Compound, Space group, Case, Functional, Result
monoclinic TaNb2TiC4, No. 10, "+3.6% shear, axes [100] and [010]", TM, electronic DOS in a window of about ±0.2 eV centered on the Fermi energy 0.339 states/eV per atom
tetragonal ZnIr4Ca2Si3, No. 115, -, r2SCAN+rVV10, electronic DOS in a window of about ±0.2 eV centered on the Fermi energy 0.300 states/eV per atom
NiAs-type zirconium monotelluride, -, -, LDA+SOC, electronic DOS in a window of about ±0.2 eV centered on the Fermi energy 0.415 states/eV per atom
rhombohedral CuSnO3 (copper stannate), No. 148, -, GGA-PBEsol, electronic DOS in a window of about ±0.2 eV centered on the Fermi energy 0.542 states/eV per atom; spin polarisation in the vicinity of the Fermi level -99.67 %; largest atomic spin magnetic moment 0.614 μB